Calculated properties

| compound | symmetry | functional | result |
|---|---|---|---|
| Y3SbAsSe | C2 | PET-OMat-S (machine-learned potential) | highest Γ-point phonon frequency of the simulation cell 209.2 1/cm; E_mix (ref. Y3Sb2Se and Y3As2Se, both Immm) 14.79 meV atom⁻¹ |
| CsRb2InBr3Cl | Pm | PET-OMat-S (machine-learned potential) | highest Γ-point phonon frequency of the simulation cell 125.7 1/cm; E_mix (ref. CsRb2InBr4 and CsRb2InCl4, both P2/m) 4.175 meV atom⁻¹ |
| CsIS3 | R3m | r²SCAN | highest Γ-point phonon frequency of the simulation cell 361.6 1/cm |
| La4SnPb3O4 | I4mm | MACE-MPA-0 (machine-learned potential) | highest Γ-point phonon frequency of the simulation cell 454.7 1/cm; E_mix (ref. LaSnO and LaPbO, both P4/nmm) 2.043 meV atom⁻¹ |
| yttrium pyrogermanate (Y2Ge2O7) | C2/m | GGA-PBEsol | highest Γ-point phonon frequency of the simulation cell 933.6 1/cm |
| silver zinc tin sulfide (Ag2ZnSnS4) | I-42m | r²SCAN | highest Γ-point phonon frequency of the simulation cell 342.4 1/cm |
| LuScAs2O8 | I-4 | HSE | highest Γ-point phonon frequency of the simulation cell 840.0 1/cm; E_mix (ref. LuAsO4 and ScAsO4, both I41/a) 8.989 meV atom⁻¹ |
| Rb3Na3As2 | R-3m | DFT-LDA | highest Γ-point phonon frequency of the simulation cell 289.8 1/cm |